Compound; Space group; System; Theory; Electron affinity [eV]; measured
orthorhombic copper germanate(0 0 1); Pmma; top layer O, then Ge and 2 O, from the bulk band edges; r²SCAN+rVV10; 5.45; -
Cd1 In1 Sb1 Te1(112̄0); R3m; top layer Cd1 In1 Sb1 Te1, then Cd1 In1 Sb1 Te1, from the bulk band edges; HSE; 4.34; -
galena (lead sulfide); Fm3̄m; (2 1 0) slab, top layer a half-occupied layer of PbS, then PbS, from the bulk band edges; HSE; 3.63; PbS (Fm-3m): electron affinity = 4.6 eV (300 K)
KBaAsO4; Pnma; (100) surface, ending in Ba (out of BaO) over O (out of BaO), K, O, 2 O, As, As, 2 O, O, K, BaO, BaO and K, from the bulk band edges; r²SCAN; -0.23; -
As2 Rb2 Sn1(1 1 0); Ibam; top layer Rb, then As, from the bulk band edges; r²SCAN+rVV10; 1.05; -
calcium-ferrite-type CaGa2O4; Pnma; (101) surface, ending in O (out of GaO) over O, Ga (out of GaO) and Ca, from the bulk band edges; r²SCAN; 3.59; -
Ca4Ta2O9; P21/c; (10-2) surface, ending in CaO over 2 O, from the bulk band edges; r²SCAN; 1.13; -
alpha-Hg₃S₂Cl₂(1 0 0); I2₁3; top layer 2 Cl, then 2 Hg, from the bulk band edges; r²SCAN+rVV10; 4.95; -
half-Heusler HfRhSb(1 1 1); F4̄3m; top layer Sb, then Rh, from the bulk band edges; HSE; 3.44; -
Bi12 O20 Ti1(1 0 0); I23; top layer 2 O, then Bi₂O₂, from the bulk band edges; r²SCAN; 3.07; -
As2 O9 Sr2 V1(0 1 0); Cc; top layer 2 O, then Sr and As, from the bulk band edges; r²SCAN+U; 4.14; -
aluminum arsenide (AlAs); -; (1 0 0) slab, top layer a half-occupied layer of Al, then As, from the bulk band edges; HSE; 3.60; AlAs (F-43m): electron affinity = 3.5 eV (300 K)
Hg2 P4 Si1 Sn1(1 0 1); I4̄; top layer a half-occupied layer of P, then Hg, P and Sn, from the bulk band edges; r²SCAN; 4.09; -
H5 Mn1 Rb3(1 0 0); I4/mcm; top layer Rb, then 2 H, from the bulk band edges; r²SCAN; -0.54; -
magnesium tetraphosphide (MgP₄); P2₁/c; (0 0 1) slab, top layer Mg, then P, from the bulk band edges; r²SCAN; 3.32; -
Nb1 P2 S8(0 0 1); P4̄n2; top layer S, then 2 S, P and S, from the bulk band edges; r²SCAN; 4.01; -